* 4H-carborundum, complex formed by substitutional boron on the carbon site and substitutional boron on the carbon site (BC–BC): HSE net spin moment (charge +1) 1 μB, net spin moment (charge 0) 0 μB, net spin moment (charge -1) 1 μB, net spin moment (charge -2) 0 μB
* α-quartz GeO2 in P3121, N on O's site next to Y on Ge's site: HSE (remark: N_O–Y_Ge can rearrange into a lower defect; the host may rearrange around N_O–Y_Ge(+1)) net spin moment (charge +1) 1 μB